Simulation summary

Compound, System, Method, Remark, "EB(Ga 2p) − ⟨EB(Ga 2p, defect-free film)⟩ [eV]"
a-InGaZnO4, "Ga atom (with a share of the trapped electrons; neighbours O at 1.92, 1.97 and 1.98 Å; nearest metal Ga at 2.60 Å; 2.16 Å from the defect) at an O vacancy holding one H (charge -1; as H on metal; the missing O was bonded to 1 In, 1 Ga and 1 Zn; nearest metals Zn at 2.0 Å, In at 2.1 Å, Ga at 2.2 Å, Ga at 2.6 Å and Ga at 2.9 Å)", r2SCAN ΔSCF, "not checked against measurements; a learned potential made the glass; it may ionize in a larger cell; metals trap two of the electrons, and in HSE06 such forms are almost never as stable as charge +1; without the cell's charged background, about 0.2 eV higher per unit of positive charge", -0.69